DFT results

When rhombohedral CoGe4Ni (R-3m, no. 166) is calculated with MACE-MPA-0 (machine-learned potential), the cell volume per atom is 15.5 A^3/atom.